First-principles data

Pm-3m ZrRh3(110) on a Pnma PtSi(101) substrate
functional: r²SCAN+rVV10
W_sep: 4.26 J/m^2
smallest cross-interface atomic separation: 2.22 Å
ΔΦ (ZrRh3 relative to PtSi): -0.607 eV

I4_1/amd Sn(110) on a Fd-3m LiGa(111) substrate, fit 4
functional: r²SCAN+rVV10
W_sep: 1.19 J/m^2
smallest cross-interface atomic separation: 2.70 Å
ΔΦ (Sn relative to LiGa): 1.48 eV

I41/amd Sn(110) on P63/mmc Ta4AlC3(0001)
functional: r²SCAN+rVV10
W_sep: 3.01 J/m^2
smallest cross-interface atomic separation: 2.87 Å
ΔΦ (Sn relative to Ta4AlC3): -0.390 eV

Fm-3m Pd(111) on a Fm-3m Pt(111) substrate
functional: r²SCAN+rVV10
W_sep: 4.13 J/m^2
smallest cross-interface atomic separation: 2.74 Å
ΔΦ (Pd relative to Pt): -0.562 eV

Fm-3m Ag(100) on a F-43m ZnTe(100) substrate
functional: r²SCAN+rVV10
remark: this method failed a lab check: work of separation
W_sep: 0.915 J/m^2

P2_1/m Y2S3(10-1) on a Fd-3m Si(100) substrate
functional: r²SCAN+rVV10
W_sep: 1.11 J/m^2
smallest cross-interface atomic separation: 2.20 Å

Pm-3m AuZn(100) on a F-43m InP(110) substrate
functional: r²SCAN+rVV10
remark: this method failed a lab check: work of separation
W_sep: 1.30 J/m^2

Fm-3m TiC(100) on a Pm-3m Ba3SnO(110) substrate
functional: r²SCAN+rVV10
W_sep: 0.903 J/m^2
smallest cross-interface atomic separation: 2.88 Å
ΔΦ (TiC relative to Ba3SnO): 2.82 eV

I213 Hg3S2Cl2(100) on F-43m CdSe(100)
functional: r²SCAN+rVV10
W_sep: 0.827 J/m^2
smallest cross-interface atomic separation: 2.51 Å
dipole potential step across the interface: 0.592 eV

P4/mmm BaNb7O9(001) on P4/mmm FePd(001)
functional: r²SCAN+rVV10
W_sep: 2.18 J/m^2
smallest cross-interface atomic separation: 1.98 Å
ΔΦ (BaNb7O9 relative to FePd): -1.25 eV

Cr(110) on a Zr-terminated 211 MAX-structured Zr2SnC(0001) substrate
functional: r²SCAN+rVV10
W_sep: 4.27 J/m^2
adhesion work (no more than twice the surface energy of the metal): 4.27 J/m^2
Young's contact angle: 68.7 degrees
interfacial distance: 2.57 Å

Pm-3m MgAg(100) on a P312 SrGeTeO6(11-22) substrate
functional: r²SCAN+rVV10
remark: this method failed a lab check: work of separation
W_sep: 3.08 J/m^2